First-principles data

At the PBEsol level, Pb1 Se1 Te1 Zn1 in P3m1 shows a m_h* (harmonic average over directions) of 0.354 mₑ.

In experiments on unstrained SiC (alpha, wurtzite, P63mc), the hole mass is 1 m_e (300 K). According to GFN1-xTB (tight binding), silicon carbide in P3m1 (biaxially strained by +3% in the (10-10) plane) has a m_h* (harmonic average over directions) of 0.895 mₑ, an E_strain of 27.44 meV per atom and a ⟨σ_∥⟩ (tension positive) of 12.47 GPa.

At the PBEsol level, Al2 Ga3 Sb5 in C2 shows a m_h* (harmonic average over directions) of 0.082 mₑ.

At the PBE level, InAl4P5 in R3m shows a m_h* (harmonic average over directions) of 0.388 mₑ.

At the PBEsol level, an atomically thin sheet of Cd1 O4 Sn3 (ε_yy = +2%, other strain components zero, y in-plane and ⊥ shortest lattice vector) (remark: doubtful) shows a m_h* (harmonic average over directions) of 3.522 mₑ.

According to r2SCAN, wurtzite-derived zinc silicon nitride (+1% biaxial strain in (001), no Poisson relaxation) has a m_h* (harmonic average over directions) of 1.128 mₑ, an E_strain of 3.172 meV per atom and a ⟨σ_∥⟩ (tension positive) of 5.074 GPa.

According to optB88-vdW, Ge8 S1 Se7 in Cm (biaxially strained by +0.8% in the (001) plane) (remark: doubtful) has a m_h* (harmonic average over directions) of 0.470 mₑ.

At the PBE+rVV10L level, Li3AsO4 in I4/mmm shows a m_h* (harmonic average over directions) of 1.341 mₑ.